DFT results

Crystal; Space group; experiment; Theory; Remark; Formation energy per atom [eV atom⁻¹]
Zn3SnS4; P4/mmm; -; PET-OMAD-S (machine-learned potential); -; -0.47
rhombohedral Hg₂Mg₃S₄Se; R3m, #160; -; optB86b-vdW; doubtful: it includes the strain energy of another functional's geometry; -0.98
tetragonal Fr₂AgBiBr₅Cl; I4mm, #107; -; GGA-PBEsol; -; -1.26
monoclinic Zn₄STe₃; Cm, #8; -; r²SCAN; -; -0.63
monoclinic La₂TeSeS; P2/m, #10; -; DFT-LDA; doubtful: it includes the strain energy of another functional's geometry; -1.73
tetragonal Ca₂PtNiGe₂; P4̄m2, #115; -; GGA-PBEsol; -; -0.67
PbB2HfO6; R-3; -; r²SCAN; -; -2.73
trigonal CV₂; P3̄m1, #164; CV2 (β, hexagonal, P63/mmc): formation enthalpy = -147.4 kJ/mol (298 K); HSE; doubtful: it includes the strain energy of another functional's geometry; -0.65
tetragonal TaPdRhAl; I4/mmm, #139; -; PET-OMAD-S (machine-learned potential); -; -0.70
hexagonal FeAl₂Si; P6₃/mmc, #194; -; HSE; -; -0.05
monoclinic TaNbTiSi₆; P2, #3; -; r²SCAN; -; -0.52
trigonal HfTa₃C₂N₂; P3m1, #156; -; RPA@r2SCAN; -; -0.72
orthorhombic Zr₂Nb₂AlGa; Cmcm, #63; -; AM05; doubtful: it includes the strain energy of another functional's geometry; -0.37
tetragonal Co₂CuSi₂; P4/mbm, #127; -; HSE; doubtful: it includes the strain energy of another functional's geometry; -0.21
rhombohedral In₅N₂P₂As; R3m, #160; -; r²SCAN; -; -0.07
TiTaW2; F-43m; -; PET-OMat-S (machine-learned potential); -; -0.03